Simulation summary

MgO(100) (clean surface), surface Mg atom (bonded to 5 O, and to Cl of the adsorbate; level with the adsorbate-free surface's top heavy atom; one of 4 alike) beside intact adsorbed HfCl4, coverage 0.71 per nm² | r²SCAN ΔSCF on r²SCAN+rVV10 geometries (remark: its lab check passed, but had no case like this; its calibration, in a metal, may not carry over; a bond of the surface opens) | Mg 2p3/2 binding energy (referenced to the vacuum level of the adsorbate-free surface, calibrated to one measured line): 54.02 eV